First-principles data

## ScAlTiO5 [Pnma]
HSE06 results
magnetization M: 0.00 μB/atom

## rhombohedral F6GeTl2 [R-3m]
r2SCAN results
magnetization M: 0.00 μB/atom

## Mo2AlB2 [P4/mbm]
r2SCAN results
magnetization M: 0.00 μB/atom

## orthorhombic AcRhSi3 [Cmcm]
r2SCAN results
magnetization M: 0.00 μB/atom

## cubic CrO27Zn26 [Fm-3m]
r2SCANh results
remark: the magnetic order is undecided
magnetization M: 0.06 μB/atom

## orthorhombic Os3SiTi2 [Cmcm]
r2SCAN results
magnetization M: 0.00 μB/atom

## CsSc4Se6 [P2/m]
PBEsol results
magnetization M: 0.00 μB/atom

## monoclinic CuMo11O48Ta12 [C2]
PBE0 results
remark: the magnetic order is undecided
magnetization M: 0.04 μB/atom

## trigonal N6Nb5 [P3_112]
r2SCAN results
magnetization M: 0.00 μB/atom

## Zr9Pb2Sn2C6 [C2/m]
r2SCAN results
magnetization M: 0.00 μB/atom

## triclinic Ag15O42Ta14 [P-1]
r2SCAN results
magnetization M: 0.00 μB/atom

## Ag4Ga3AlTe8 [P-4]
r2SCAN+rVV10 results
magnetization M: 0.00 μB/atom

## K2VO3 [Cmce]
r2SCAN results
magnetization M: 0.00 μB/atom

## tetragonal AlCuSe4Zn2 [I-42m]
HSE06 results
magnetization M: 0.00 μB/atom

## ScZr3N [Pm-3m]
r2SCAN results
magnetization M: 0.00 μB/atom

## Ba5LaTh25P32 [P3m1]
r2SCAN results
magnetization M: 0.00 μB/atom

## triclinic Hf7N4O8 [P-1]
r2SCAN results
magnetization M: 0.00 μB/atom

## TiB4 [R-3m]
r2SCAN results
magnetization M: 0.00 μB/atom

## tetragonal GeO6Sr2Zr [I4/m]
SCAN results
magnetization M: 0.00 μB/atom

## Lu3YN4 [P63/mmc]
r2SCAN results
magnetization M: 0.00 μB/atom

## rhombohedral Hf3N8Sc4Ta [R-3m]
r2SCAN results
magnetization M: 0.00 μB/atom

## IrV2O6 [P42/mnm]
r2SCAN results
magnetization M: 0.11 μB/atom

## orthorhombic GeSc3Si4 [Amm2]
r2SCAN results
magnetization M: 0.00 μB/atom

## Cd3Zn(SH)SeS2Cl [P21/m]
HSE06+D3 results
magnetization M: 0.00 μB/atom

## monoclinic Be2Te3Zn [Cc]
r2SCAN results
magnetization M: 0.00 μB/atom

## orthorhombic Au [Cmmm]
r2SCAN+rVV10 results
magnetization M: 0.00 μB/atom

## Pt5AlSi [P4/mmm]
r2SCAN results
magnetization M: 0.00 μB/atom

## Rb2CuTaTe2Se2 [C2/c]
r2SCAN+rVV10 results
magnetization M: 0.00 μB/atom

## tetragonal B2FeMo2 [P4/mbm]
r2SCAN results
magnetization M: 0.00 μB/atom

## MgIn2SiP4 [I-42m]
r2SCAN+rVV10 results
magnetization M: 0.00 μB/atom

## tetragonal C2NTi6 [P4_2/mnm]
r2SCAN results
magnetization M: 0.00 μB/atom

## MgZnGa2Al2Te2Se6 [Cmm2]
r2SCAN+rVV10 results
magnetization M: 0.00 μB/atom